An O atom (bonded to 2 Ga and 1 Zn; 3.69 Å from the defect) at interstitial H (charge -1; as a hydroxyl; nearest metals Ga at 2.6 Å, Zn at 2.6 Å, Zn at 2.7 Å, In at 3.0 Å and Ga at 3.2 Å) in amorphous InGaZnO4 (a-InGaZnO4) was studied in HSE06 on r²SCAN geometries (remark: such values missed their lab check; a learned potential made the glass; it may ionize in a larger cell; metals trap two of the electrons, and in HSE06 such forms are almost never as stable as charge +1; includes a lasting rearrangement of the glass), where its ¹⁷O NMR quadrupolar coupling parameter C_Q equals 5.15 MHz.